Simulation summary

ZnCdN$_4$F$_4$ in C2/m was studied in LDA (remark: doubtful: it includes the strain energy of another functional's geometry), where its energy of mixing from ZnN2F2 and CdN2F2 in the C2/m structure equals 7.690 meV/atom.